Simulation summary

## PN2H in Cc, monoclinic, wavelength: 532
at 532 nm, r2SCAN carried to HSE06's gap by Miller's rule results
largest phase-matched effective d at 532 nm: 0.00 pm/V
phase-matched d²/n³ at 532 nm: 0.00 pm²/V²
powder's d at 532 nm: 3.07 pm/V
d for like polarisations at 532 nm in the best direction: 4.42 pm/V

## LiTeF5 in C2, monoclinic, wavelength: 532
at 532 nm, LDA carried to HSE06's gap by Miller's rule results
largest phase-matched effective d at 532 nm: 0.00 pm/V
phase-matched d²/n³ at 532 nm: 0.00 pm²/V²
powder's d at 532 nm: 0.84 pm/V
largest d for like polarisations at 532 nm: 1.93 pm/V